decomposition of SiHCl₃* to SiHCl₂* + Cl* over silicon-terminated NbSi₂(101̄2) with preadsorbed niobium (16.9 atoms/nm²), surface cell area 1.53 nm² by rev-vdW-DF2 (remark: this method missed its lab check on clean surfaces' barriers; the surface itself rearranges; counts from the reactant's rearranged layer; the layer is metastable; the path may rise further; only an estimate, as no saddle converged; a reactant or product has no intact minimum) -> transition-state energy referenced to the vapour-phase reactant -0.73 eV
conversion of surface-bound cyclo[CH₂CH₂CHCHCH₂CHCHCH] to cyclo[CH₂CHCHCH₂CHCHCHCH] by O adatoms, with OH* as co-product, on Rh(100) by optB88-vdW//rev-vdW-DF2 (remark: not checked against measurements) -> reaction energy with each species adsorbed separately -0.59 eV
PtAl2 [Fm-3m], In on Al's site by PBEsol on r2SCAN geometries (remark: not checked against measurements) -> In impurity formation energy, referenced to bulk In and bulk Al 0.89 eV
amorphous In-Ga-Zn oxide (In:Ga:Zn = 1:1:2), In atom (with a share of the trapped electrons; neighbours O at 2.10, 2.21, 2.22 and 2.64 Å; nearest metal Zn at 2.60 Å; 1.75 Å from the defect) at an O vacancy with one H 3.1 Å away (charge -1; as H on metal; the missing O was bonded to 2 Ga and 1 Zn; the metals nearest to the vacant site are In at 1.8 Å, Zn at 2.1 Å, Ga at 2.7 Å, In at 3.0 Å and Ga at 3.1 Å) by LAK ΔSCF on r2SCAN geometries (remark: not checked against measurements; a learned potential made the glass; it may ionize in a larger cell; metals trap two of the electrons, and in HSE06 such forms are almost never as stable as charge +1; without the cell's charged background, about 0.2 eV higher per unit of positive charge) -> In 3d binding energy relative to the average for indium in the defect-free film -0.65 eV